First-principles data

Formula; System; Functional; Remark; Polarization induced by 1 MV/cm (normal to the film, in the softer sense) [μC/cm²]; Energy density stored at 1 MV/cm (normal to the film, in the softer sense) [J/cm³]
perovskite SrTiO3 with 1 Ba for Sr in 4 formula units; (001) film at -2% biaxial strain, space group Cmm2, pseudocubic axes a ≤ b, single domain at 0 K and fixed strain; LDA; "the same calculation in r2SCAN+rVV10 missed its lab check; for one orientation of the dopants; the cell is polar, so this may be a frozen ferroelectric's response; r2SCAN+rVV10 missed a lab check of how strain shifts anatase's soft mode; omits the quantum motion that keeps real SrTiO3 non-polar"; 6.44; 3.51
TiO2 in the rutile structure with Mg on 1 of the Ti sites and 1 O site left vacant in 8 formula units; lowest-energy config. found, (001) film, +2% biaxial strain, SG Cm, ideal rutile axes a ≤ b, single-domain, 0 K, const. strain; LDA; "the same calculation in r2SCAN+rVV10 missed its lab check; functionals disagree on whether it's polar; r2SCAN+rVV10 missed a lab check of how strain shifts anatase's soft mode; undoped rutile TiO2 comes out much too soft"; 9.07; 4.38
perovskite-phase SrTiO3; (110) film clamped to the lattice of LaNiO3, space group Imm2, pseudocubic axes a ≤ b, single domain at 0 K and fixed strain; r2SCAN+rVV10 with PBEsol's Born charges and ε∞; "this method missed its lab check; functionals disagree on whether it's polar; seems to include a switch that may be irreversible; the cell is polar, so this may be a frozen ferroelectric's response; r2SCAN+rVV10 missed a lab check of how strain shifts anatase's soft mode; omits the quantum motion that keeps real SrTiO3 non-polar"; 26.95; 5.75
perovskite-phase SrTiO3; (001) film at -0.5% biaxial strain, space group Cm, pseudocubic axes a ≤ b, single domain at 0 K and fixed strain; PBEsol; "the same calculation in r2SCAN+rVV10 missed its lab check; functionals disagree on whether it's polar; seems to include a switch that may be irreversible; the cell is polar, so this may be a frozen ferroelectric's response; its symmetry isn't settled; r2SCAN+rVV10 missed a lab check of how strain shifts anatase's soft mode; omits the quantum motion that keeps real SrTiO3 non-polar"; 38.09; 4.07
TiO2 in the rutile structure with Al on 2 of the Ti sites and 1 O site left vacant in 16 formula units; lowest arrangement found, (110) film strained 50% of the way to the lattice of SnO2, space group Cm, the ideal rutile cell's axes a ≤ b, single domain at 0 K and fixed strain; r2SCAN+rVV10 with PBEsol's Born charges and ε∞; "this method missed its lab check; the rutile cell can't hold a distortion that may lower it; for one orientation of the dopants; the cell is polar, so this may be a frozen ferroelectric's response; r2SCAN+rVV10 missed a lab check of how strain shifts anatase's soft mode; undoped rutile TiO2 comes out much too soft"; 3.85; 1.93
TiO2 in the rutile structure with Ga on 2 of the Ti sites and 1 O site left vacant in 8 formula units; lowest-energy config. found, (110) film, -2% biaxial strain, SG Cm, ideal rutile axes a ≤ b, single-domain, 0 K, const. strain; r2SCAN+rVV10 with PBEsol's Born charges and ε∞; "this method missed its lab check; for one orientation of the dopants; r2SCAN+rVV10 missed a lab check of how strain shifts anatase's soft mode; undoped rutile TiO2 comes out much too soft"; 9.90; 4.55
rutile phase of TiO2; (101) film strained 25% of the way to the lattice of WO2, space group P1, the ideal rutile cell's axes, single domain at 0 K and fixed strain; PBEsol; "the same calculation in r2SCAN+rVV10 missed its lab check; its symmetry isn't settled; r2SCAN+rVV10 missed a lab check of how strain shifts anatase's soft mode; undoped rutile TiO2 comes out much too soft"; 36.31; 12.57
rutile TiO2 with 2 Sc for Ti and 1 O vacancy in 8 formula units; lowest arrangement found, (110) film at -2% biaxial strain, space group Imm2, the ideal rutile cell's axes a ≤ b, single domain at 0 K and fixed strain; LDA; "the same calculation in r2SCAN+rVV10 missed its lab check; for one orientation of the dopants; r2SCAN+rVV10 missed a lab check of how strain shifts anatase's soft mode; undoped rutile TiO2 comes out much too soft"; 1.48; 0.74
perovskite SrTiO3 with 1 Zr for Ti in 4 formula units; (001) film at -3% biaxial strain, space group P4, pseudocubic axes a ≤ b, single domain at 0 K and fixed strain; LDA; "the same calculation in r2SCAN+rVV10 missed its lab check; for one orientation of the dopants; the cell is polar, so this may be a frozen ferroelectric's response; r2SCAN+rVV10 missed a lab check of how strain shifts anatase's soft mode; omits the quantum motion that keeps real SrTiO3 non-polar"; 3.57; 1.80
Ba-substituted perovskite SrTiO3 (4 Ba on Sr sites per 8 formula units); one quasi-random cell, (001) film at -3% biaxial strain, space group P42mc, pseudocubic axes a ≤ b, single domain at 0 K and fixed strain; r2SCAN+rVV10 with PBEsol's Born charges and ε∞; "this method missed its lab check; for one orientation of the dopants; the cell is polar, so this may be a frozen ferroelectric's response; r2SCAN+rVV10 missed a lab check of how strain shifts anatase's soft mode; omits the quantum motion that keeps real SrTiO3 non-polar"; 1.95; 0.98
Ba-substituted perovskite SrTiO3 (3 Ba on Sr sites per 4 formula units); lowest arrangement found, (001) film clamped to the lattice of SrVO3, space group P4mm, pseudocubic axes a ≤ b, single domain at 0 K and fixed strain; LDA; "the same calculation in r2SCAN+rVV10 missed its lab check; functionals give different forms of the perovskite cell; for one orientation of the dopants; the cell is polar, so this may be a frozen ferroelectric's response; r2SCAN+rVV10 missed a lab check of how strain shifts anatase's soft mode; omits the quantum motion that keeps real SrTiO3 non-polar"; 1.76; 0.87
(Al, H) co-doped rutile TiO2 (1 Ti-site Al and 1 interstitial H in 8 f.u.); most stable configuration found, (101)-oriented film coherently strained on SnO2, P1 symmetry, axes of the ideal rutile cell, monodomain, 0 K, fixed strain; r2SCAN+rVV10 with PBEsol's Born charges and ε∞; "this method missed its lab check; for one orientation of the dopants; the cell is polar, so this may be a frozen ferroelectric's response; r2SCAN+rVV10 missed a lab check of how strain shifts anatase's soft mode; undoped rutile TiO2 comes out much too soft"; 6.35; 3.17